Calculated properties

[DFT (r2SCAN)] In4Ga5 in #139: smallest gallium–gallium separation d_min = 2.82 Å, In–Ga nearest-neighbor distance = 2.90 Å
[DFT (r2SCAN)] La3Co3Sn in P63/m: smallest cobalt–cobalt separation d_min = 2.39 Å, La–Co nearest-neighbor distance = 2.91 Å, La–Sn nearest-neighbor distance = 3.46 Å
[DFT (r2SCAN)] Sc11Ga4Al9 in #65: Sc–Ga nearest-neighbor distance = 2.73 Å, Ga–Al nearest-neighbor distance = 2.74 Å, Sc–Al nearest-neighbor distance = 2.93 Å
[r2SCAN+rVV10] RbBaTaSe4 in #11: Ta–Se nearest-neighbor distance = 2.39 Å, Ba–Se nearest-neighbor distance = 3.29 Å, Rb–Se nearest-neighbor distance = 3.48 Å
[DFT (r2SCAN)] CrAu7 in Fm-3m: smallest gold–gold separation d_min = 2.90 Å, Cr–Au nearest-neighbor distance = 2.90 Å
[DFT (r2SCAN)] Ce(AsO4)Cl in #12: As–O nearest-neighbor distance = 1.66 Å, Ce–O nearest-neighbor distance = 2.20 Å, Ce–Cl nearest-neighbor distance = 2.79 Å
[r2SCAN+rVV10] Rb6Cl5F in #12: Rb–F nearest-neighbor distance = 2.96 Å, Rb–Cl nearest-neighbor distance = 3.19 Å
[DFT (r2SCAN)] La2RuGa12 in #125: smallest gallium–gallium separation d_min = 2.46 Å, Ru–Ga nearest-neighbor distance = 2.53 Å, La–Ga nearest-neighbor distance = 3.17 Å
[DFT (r2SCAN)] TlSrF3 in #161: Sr–F nearest-neighbor distance = 2.40 Å, Tl–F nearest-neighbor distance = 2.72 Å
[r2SCAN+rVV10] Sc(NH3)Br3 in #2: N–H nearest-neighbor distance = 1.02 Å, Sc–N nearest-neighbor distance = 2.24 Å, H–Br nearest-neighbor distance = 2.47 Å, Sc–Br nearest-neighbor distance = 2.55 Å
[r2SCAN+rVV10] Sb2TeBr in #166: smallest antimony–antimony separation d_min = 2.88 Å, Sb–Te nearest-neighbor distance = 2.96 Å, Sb–Br nearest-neighbor distance = 3.02 Å
[r2SCAN+U] ZnCrF5 in #14: Cr–F nearest-neighbor distance = 1.88 Å, Zn–F nearest-neighbor distance = 1.91 Å
[r2SCAN+U] Y4NiCr3O12 in #2: Cr–O nearest-neighbor distance = 1.89 Å, Ni–O nearest-neighbor distance = 2.00 Å, Y–O nearest-neighbor distance = 2.21 Å
[DFT (r2SCAN)] Hf6Sn2Ge in #189: Hf–Ge nearest-neighbor distance = 2.68 Å, Hf–Sn nearest-neighbor distance = 2.91 Å
[r2SCAN+rVV10] La3Te5 in #193: smallest tellurium–tellurium separation d_min = 3.21 Å, La–Te nearest-neighbor distance = 3.23 Å
[DFT (r2SCAN)] CuTiF6 in I4/mmm: Ti–F nearest-neighbor distance = 1.84 Å, Cu–F nearest-neighbor distance = 1.91 Å
[DFT (r2SCAN)] Y2GaGe2 in #127: smallest germanium–germanium separation d_min = 2.50 Å, Ga–Ge nearest-neighbor distance = 2.85 Å, Y–Ge nearest-neighbor distance = 2.90 Å
[DFT (r2SCAN)] Hf3CuBi in #12: smallest copper–copper separation d_min = 2.44 Å, Hf–Cu nearest-neighbor distance = 2.61 Å, Hf–Bi nearest-neighbor distance = 2.92 Å
[r2SCAN+U] NaLi3Ni4F12 in #204: Li–F nearest-neighbor distance = 1.95 Å, Ni–F nearest-neighbor distance = 2.00 Å, Na–F nearest-neighbor distance = 2.67 Å
[DFT (r2SCAN)] Sc6GaSb2 in P-62m: Sc–Ga nearest-neighbor distance = 2.76 Å, Sc–Sb nearest-neighbor distance = 2.95 Å
[r2SCAN+U] Ca3Mg2V3O12 in I41/acd: V–O nearest-neighbor distance = 1.71 Å, Mg–O nearest-neighbor distance = 2.06 Å, Ca–O nearest-neighbor distance = 2.37 Å
[DFT (r2SCAN)] CaCu6Ga6 in Immm: smallest copper–copper separation d_min = 2.52 Å, Cu–Ga nearest-neighbor distance = 2.52 Å, smallest gallium–gallium separation d_min = 2.60 Å, Ca–Ga nearest-neighbor distance = 2.96 Å
[DFT (r2SCAN)] Pd12Au3In in #123: Pd–Au nearest-neighbor distance = 2.80 Å, smallest palladium–palladium separation d_min = 2.80 Å, Pd–In nearest-neighbor distance = 2.81 Å
[DFT (r2SCAN)] NaGaTa(PO4)3 in #161: P–O nearest-neighbor distance = 1.50 Å, Ga–O nearest-neighbor distance = 1.92 Å, Ta–O nearest-neighbor distance = 1.95 Å, Na–O nearest-neighbor distance = 2.35 Å